crystal & symmetry & system & method & result & experiment \\
\hline
NbTiSi & P-62m & - & mBEEF & formation energy per atom -0.6 eV/atom & - \\
CuZnI3Br & P1 & - & r2SCAN+D3(BJ) & wavenumber of the lowest-lying optical phonon at the Brillouin zone centre (negative if imaginary) 42.93 cm-1 & - \\
4H-SiC & P63mc & -0.5% biaxial strain in the (11-20) plane & HSE06 hybrid DFT & calculated direct gap E_g,dir 4.407 eV & unstrained SiC (cubic, F-43m): smallest direct gap = 6.0 eV (300 K) \\
CaCu2Zn2B & P4/mmm & - & vdW-DF-cx & volume per atom 15 Å³ per atom & - \\
Al7P3AsSb3 & R3m & - & r2SCAN meta-GGA & hole effective mass m_h* harmonically averaged over directions 0.302 mₑ & - \\
AlSb & F-43m & at 3 GPa & r2SCAN meta-GGA & κ_l,avg (300 K) 57.66 W/m·K; isotropic average of the lattice thermal conductivity tensor at room temperature in the absence of isotopic disorder 59.25 W/m·K & AlSb (zincblende, F-43m) at ambient pressure: thermal conductivity = 0.56 W/(cm K) (polycrystal, 300 K, large grain) \\
Sn5SSe3Te & R3m & - & GGA-PBEsol & volume per atom 27 Å³ per atom & - \\
ilmenite-type calcium tin oxide & - & +2% (0001) biaxial strain, out-of-plane dimension fixed & r2SCAN+D3(BJ)-ATM & average electronic part of the relative permittivity 3.635; zero-frequency electronic refractive index (directional average) 1.907; birefringence (n_e − n_o) -0.105 & - \\